Ca2STe (P4/mmm) by hybrid DFT (HSE06) → calculated direct band gap 2.668 eV
Bi2InSbSe6 (Pm) by DFT (PBEsol) → enthalpy of formation -0.35 eV per atom
K5AuO2S (P4/mmm) by MVS (remark: doubtful) → reciprocal of the direction-averaged inverse hole effective mass 2.545 m₀
Zn6S2TeSe3 (P1), +1.5% uniaxial strain along [001] by mBEEF → calculated direct band gap 2.032 eV